Simulation summary

r2SCAN gives a Ge(In) center in AlIn2P2Sb [I-4m2] (on 1 of 10 sublattice sites) (remark: doubtful) a substitution energy E_sub of 1.3 eV.
r2SCAN predicts that O substituting for N (next to 6 Ta) in TaWN2 [Pmm2] (1 in 12) has a substitution energy E_sub of 0.0 eV.
revTPSS gives a B(C) center (site 4 of 5) in SiC (silicon carbide) [P3m1] (on 1 of 20 sublattice sites) (remark: doubtful: it includes the strain energy of another functional's geometry) a substitution energy E_sub of 2.2 eV.
PBE predicts that a Cu(Sr) center in Sr2NCl (strontium nitride chloride) [R-3m] (on 1 of 14 sublattice sites) has a substitution energy E_sub of 3.1 eV.
r2SCAN gives Cl substituting for Se (next to 1 Mg and 3 Zn) in MgZnSe2 [P3m1] (1 in 18) (remark: doubtful) a substitution energy E_sub of 1.3 eV.
MACE-MPA-0 (machine-learned potential) predicts that a Sb(Si) center (site 2 of 4) in NiPtIr2Si4 [Pm] (on 1 of 16 sublattice sites) has a substitution energy E_sub of 1.4 eV.
PBE predicts that an As(P) center (next to 3 Ga and 1 In) in Ga2InP3 [Cm] (-3.6% (11-20) biaxial strain ({110} of the parent cubic lattice), 1 out of 12 replaced) has a substitution energy E_sub of 0.2 eV.
optB88-vdW predicts that a Sb(Mg) center in ZnMgO2 [P-4m2] (on 1 of 8 sublattice sites) (remark: doubtful: it includes the strain energy of another functional's geometry) has a substitution energy E_sub of 6.2 eV.
PBE+D3(BJ) predicts that a Sb(Se) center in Mo2S3Se [P-3m1] (on 1 of 6 sublattice sites) has a substitution energy E_sub of 1.9 eV.
revPBE+D3(BJ) predicts that a N(C) center in lonsdaleite (carbon) (on 1 of 48 sublattice sites) (remark: doubtful: it includes the strain energy of another functional's geometry) has a substitution energy E_sub of 4.5 eV.
PBEsol predicts that a S(O) center in α-silver gallium oxide [R-3m] (on 1 of 14 sublattice sites) has a substitution energy E_sub of 2.8 eV.
LDA gives a Ti(Al) center (site 1 of 2) in B3Al2P5 [Cm] (on 1 of 6 sublattice sites) (remark: doubtful: it includes the strain energy of another functional's geometry) a substitution energy E_sub of 0.0 eV.
PBEsol gives Zn substituting for Pt in Pt [Fm-3m] (1 in 27) a substitution energy E_sub of -1.4 eV.
PBE+D3(BJ) predicts that a Sn(As) center (site 2 of 5) in Al6As5Sb [P3m1] (on 1 of 20 sublattice sites) (remark: doubtful: it includes the strain energy of another functional's geometry) has a substitution energy E_sub of 2.0 eV.
PBE predicts that S substituting for O (4-fold site) in HgZnO2 [P3m1] (1 in 18) (remark: doubtful: it includes the strain energy of another functional's geometry) has a substitution energy E_sub of 0.8 eV.
r2SCAN predicts that a Si(N) center (site 1 of 3) in B2NP [Cm] (on 1 of 8 sublattice sites) (remark: doubtful: it includes the strain energy of another functional's geometry) has a substitution energy E_sub of 2.2 eV.
revPBE gives a Sn(P) center (site 4 of 5) in In6P5Sb [P1] (on 1 of 15 sublattice sites) (remark: doubtful: it includes the strain energy of another functional's geometry) a substitution energy E_sub of 1.5 eV.
PET-MAD-S 1.6 (machine-learned potential) gives a Zn(Al) center (site 2 of 2) in Al2GaScS6 [R3] (on 1 of 6 sublattice sites) a substitution energy E_sub of 2.1 eV.
PBE gives a Sn(Al) center (site 1 of 2) in Al2Ga3N5 [Cm] (on 1 of 6 sublattice sites) (remark: doubtful: it includes the strain energy of another functional's geometry) a substitution energy E_sub of 5.3 eV.
PBEsol gives a Cs(Ba) center in body-centered cubic barium (on 1 of 32 sublattice sites) a substitution energy E_sub of 0.6 eV.
PBEsol predicts that a P(N) center (next to 6 Nb) in Nb3TaN4 [Cm] (on 1 of 12 sublattice sites) has a substitution energy E_sub of 2.8 eV.
r2SCAN+D3(BJ) predicts that a H(O) center in CaSeO4 (calcium selenate) [I4_1/a] (on 1 of 16 sublattice sites) (remark: doubtful: it includes the strain energy of another functional's geometry) has a substitution energy E_sub of 3.5 eV.
SevenNet-0+D3(BJ) (machine-learned potential) predicts that Sb substituting for Se in ZrSe2 [P-3m1] (under +0.75% of biaxial strain in the (0001) plane, 1 in 18) has a substitution energy E_sub of 1.9 eV.
vdW-DF-cx gives an As(N) center (next to 3 Ga and 1 Sc) in ScGa2N3 [P6_3mc] (on 1 of 24 sublattice sites) (remark: doubtful: it includes the strain energy of another functional's geometry) a substitution energy E_sub of 2.1 eV.